Simulation summary

near-interface Ga dangling bond with three N back-bonds at SiO2 on both polar faces of Al0.25Ga0.75N, 0.6 Å into the Al0.25Ga0.75N from interface 1, the metal face, (0001), of Al0.25Ga0.75N against SiO2, total charge 0, reaction: among the atoms of Ga• + H2S, a step that breaks Ga-O and S-H and forms Al-S, Ga-O and O-H
functional: RPBE
remark: one path at one site in one model; a more direct path may be much lower; not checked against measurements
relative energy of the transition state (zero: separated neutral dangling bond and H2S gas molecule): 1.91 eV